Computed values

PBEsol+U predicts that TiSnO₄ (P2₁/c) (remark: doubtful: it includes the strain energy of another functional's geometry) has an energy of mixing from SnO2 and TiO2 in the Pa-3 structure of 5.266 meV/atom.